Simulation summary

crystal  case  functional  remark  vibrational frequency below which modes carry 50% of the phonon heat flux [THz]  phonon mean free path at 50% cumulative thermal conductivity [nm]
4H-silicon carbide  substitutional Mo on the C site, 4H structure at 300 K, 1×10²⁰ neutral defects per cm³, molybdenum relaxed away from the hexagonal carbon site, resembling an interstitial-vacancy complex, within the RTA  HSE06 (partly with r2SCAN force constants) + T-matrix and Boltzmann transport  the same calculation in r2SCAN missed its lab check; from a small supercell, whose images affect the defect strongly  2.1  2000
cubic boron nitride  substitutional Ni on the B site, neutral defect with 3 unpaired electrons, concentration 1 × 10²⁰ cm⁻³, T = 300 K, RTA  HSE06 (partly with r2SCAN force constants) + T-matrix and Boltzmann transport  the same calculation in r2SCAN missed its lab check; leaves out scattering by the defect's spin or reorientation; from a small supercell, whose images affect the defect strongly  11  110